Calculated properties

With HSE06, we obtain for a Se atom occupying a Te lattice site (SeTe) in NaCl-type gallium monotelluride (1 out of 16) a substitution energy of -0.2 eV.

Calculations on a Cd atom occupying a Li lattice site (CdLi) in dilithium cuprate (C2/m, #12) (1 out of 12) with PBEsol yield a substitution energy of 2.7 eV.

With HSE06, we obtain for a Fe atom occupying a Ga lattice site (FeGa) in chalcopyrite CGSe (I$\bar{4}$2d, #122) (1 out of 8) (remark: doubtful: it includes the strain energy of another functional's geometry) a substitution energy of 0.9 eV.

Calculations on a Zr atom occupying a Ta lattice site (ZrTa) (site 2 of 2) in Ta$_{2}$WMoO$_{11}$ (R3m, #160) (1 out of 4) with rVV10 yield a substitution energy of 1.1 eV.

With PET-OMat-S (machine-learned potential), we obtain for a Ta atom occupying a Ti lattice site (TaTi) in Ti$_{3}$Nb$_{2}$Ge$_{3}$ (P6$_{3}$/mcm, #193) (1 out of 12) a substitution energy of 0.7 eV.

Calculations on a Ca atom occupying a La lattice site (CaLa) in La$_{4}$AgGa (P4/mcc, #124) (1 out of 16) with HSE06 yield a substitution energy of 0.0 eV.

With HSE06, we obtain for a Sc atom occupying a Zr lattice site (ScZr) in Zr$_{2}$Zn$_{3}$Al$_{3}$ (Pmmm, #47) (1 out of 8) (remark: doubtful) a substitution energy of 0.3 eV.

With r²SCAN, we obtain for a Ge atom occupying an In lattice site (GeIn) in wurtzite indium monoarsenide (P6$_{3}$mc, #186) (1 out of 18) (remark: doubtful) a substitution energy of 1.3 eV.